formula & space group & case & functional & remark & result \\
\hline
corundum (alumina) & - & aluminum monovacancy neighboring a silicon atom occupying an aluminum lattice site & HSE06 hybrid DFT & Si_Al–v_Al(-4) may not be converged; Si_Al–v_Al can rearrange into a lower defect; some electrons of Si_Al(-3) may be the host's own; v_Al can rearrange into a lower defect & pairing energy (> 0 is attractive) for Fermi level at the conduction band minimum -0.95 eV \\
La3Cu2Sn2(1 0 1) surface & No. 71 & outermost layer La, subsurface La and Sn & r2SCAN meta-GGA & - & workfunction 2.8 eV \\
CsBC3BrF9(1 0 0) surface & No. 198 & outermost layer F, subsurface 2 F, F and CF & r2SCAN meta-GGA & - & E_surf 0.1 J m-2 \\
kilchoanite (tricalcium disilicate) & - & (1 0 0) surface, outermost layer half a layer of Ca, subsurface O, from the bulk band edges & r2SCAN meta-GGA & - & IP 6.7 eV \\
BaGaAlTe4 & No. 125 & tellurium monovacancy & r2SCAN+rVV10 with HSE06 band edges & further charges may be stable & no. of unpaired electrons for defect charge +2 0.00; no. of unpaired electrons for defect charge +1 1; no. of unpaired electrons for defect charge 0 0.00 \\
Zr3WN6 & Cmc21 & (110) surface, ending in N over ZrN, from the bulk band edges & HSE06 hybrid DFT & - & electron affinity χ 3.3 eV \\
YCuTeS & No. 14 & iron atom occupying a copper lattice site & HSE06 hybrid DFT & - & (+/0) thermodynamic transition level above the valence band edge 0.77 eV; (+/0) thermodynamic transition level below the conduction band edge 0.36 eV \\
ordered CdTe0.875Se0.125 & No. 216 & tellurium-on-selenium antisite defect, in the growth limit that most favours this defect & r2SCAN+rVV10 with HSE06 band edges & Its formation energy is below zero at every Fermi level, so either the crystal takes up this defect in bulk, or a competing phase that would limit it isn't listed & defect formation energy ΔHD,q (q = 0, EF = EV) -0.13 eV \\
zinc-blende aluminum arsenide & - & oxygen atom occupying an arsenic lattice site neighboring a carbon atom occupying an arsenic lattice site & HSE06 hybrid DFT & shallow levels aren't counted & highest stable charge state 0 e; lowest stable net charge -2 e \\
BaZn(BO3)F & No. 174 & nitrogen atom occupying an oxygen lattice site & r2SCAN with HSE06 band edges & - & no. of unpaired electrons for defect charge +1 0.00; no. of unpaired electrons for defect charge 0 1; no. of unpaired electrons for defect charge -1 0.00 \\
Zn2SnGeP4(0 0 1) surface & No. 82 & outermost layer half a layer of ZnSn, subsurface 2 P, from the bulk band edges & r2SCAN meta-GGA & - & IP 4.7 eV \\
AlSiP3(0 1 0) surface & No. 62 & outermost layer half a layer of P, subsurface Al, from the bulk band edges & r2SCAN meta-GGA & - & IP 5.1 eV \\
BeCdSn2As4(0 0 1) surface & No. 121 & outermost layer half a layer of BeCd, subsurface 2 As, from the bulk band edges & r2SCAN+rVV10 & - & IP 5.3 eV \\
CuAuIn2S4 & No. 42 & self-trapped hole (STH) & r2SCAN meta-GGA & no self-trapped carrier was found & self-trapping energy 0.00 eV \\
ScWN3 & No. 11 & scandium-on-tungsten antisite defect & r2SCAN with HSE06 band edges & further charges may be stable & no. of unpaired electrons for defect charge +3 0.00; no. of unpaired electrons for defect charge +2 1; no. of unpaired electrons for defect charge -3 0.00 \\
Sr3GeO5 & No. 130 & antimony atom occupying a germanium lattice site & r2SCAN with HSE06 band edges & further charges may be stable & luminescence band width at 300 K for capture of a hole by the defect with charge -1 0.63 eV \\